{"compound": "intermediate in the gas-phase ligand metathesis VCl4 + AlH(CH3)2 → VHCl3 + Al(CH3)2Cl", "system": "doublet, both the original and the newly formed bonds present", "method": "ωB97X-D3(BJ)", "V-Cl distance (bond that the reaction breaks) [Å]": 2.44, "V-Cl Mayer bond order (bond that the reaction breaks)": 0.59, "Al-H distance (bond that the reaction breaks) [Å]": 1.77, "Al-H Mayer bond order (bond that the reaction breaks)": 0.29, "V-H distance (bond that the reaction forms) [Å]": 1.67, "V-H Mayer bond order (bond that the reaction forms)": 0.65}
{"compound": "reactant complex of the gas-phase ligand exchange VOCl3 + Al(N(CH3)2)3 → VO(N(CH3)2)Cl2 + Al(N(CH3)2)2Cl", "system": "singlet state", "method": "ωB97X-D3(BJ)", "V-Cl distance (bond that the reaction breaks) [Å]": 2.15, "V-Cl Mayer bond order (bond that the reaction breaks)": 1.16, "Al-N distance (bond that the reaction breaks) [Å]": 1.94, "Al-N Mayer bond order (bond that the reaction breaks)": 0.63, "V-N distance (bond that the reaction forms) [Å]": 2.19, "V-N Mayer bond order (bond that the reaction forms)": 0.60}